Computed values

According to ωB97M-V//ωB97X-D3(BJ), the gas-phase dissociation SnMe(vinyl) → SnMe + C2H3 (remark: not checked against measurements) has a bond dissociation energy at 0 K of 2.78 eV.

At the HSE06-D3(BJ)//r2SCAN+rVV10 level, the etch step (*Ge)2(*SiH)GeH + HCl(g) → (*Ge)2GeHCl + *SiH2 (HCl breaking the Ge-Si dimer bond) on 2×1-reconstructed Si0.5Ge0.5(100) surface, one H per dimer atom (1.22 nm² cell) (remark: r2SCAN+rVV10 missed its lab check on barriers; one random arrangement of the alloy) shows an activation barrier (from the adsorbed state) of 1.41 eV, a transition-state energy (relative to the separated reactants) of 1.23 eV, a reverse barrier of 1.95 eV and an overall barrier (largest rise from any state to a later one) of 1.41 eV.